compound, symmetry, theory, remark, net magnetic moment [μB/atom]
Sc4CoAl, F-43m, revTPSS, -, 0.00
CeHf7O16, P1, r2SCAN+rVV10, -, 0.00
Hf2Ag2Au, Cmcm, r²SCAN, the magnetic order is undecided, 0.27
HfZnAl2, P4/mmm, r²SCAN, -, 0.00
sodium tungstate, Fd-3m, r²SCAN, -, 0.00
BaAuIn2Sn, I4mm, r2SCAN+rVV10, -, 0.00
MgNiMn3O8, R-3m, r2SCAN+U, -, 0.54
Cs2Mg2W3O12, P2_13, r²SCAN, -, 0.00
Cu2In2Se3S, C2, r²SCAN, -, 0.00
ScGeO, P4/nmm, r²SCAN, -, 0.00
potassium thioantimonate, Cmc2_1, r2SCAN+rVV10, -, 0.00
Ca2PbGeN4, Pmn21, r²SCAN, -, 0.00
Ca2PF, I4_1/amd, r²SCAN, -, 0.00
BeAl2SiN4, Pc, r2SCAN+rVV10, -, 0.00
CdCr2Te4, Fd-3m, r²SCAN, -, 0.86
TiNiGa, P-62m, r2SCAN+rVV10, the magnetic order is undecided, 0.12